DFT results

DFT (PBEsol) run on tetragonal YSc₂In₂N₅ (I4/mmm, #139) finished: bulk modulus = 183 GPa